Simulation summary

We ran r²SCAN on Zr16Cd5Ga5N8 (#187) and found that its modulus of elasticity in shear is 79 GPa and its Young's modulus is 198 GPa.
We ran r²SCAN on CaSnAs2 (#43) (NM calculation) and found that its formation energy from the elements is -0.66 eV per atom.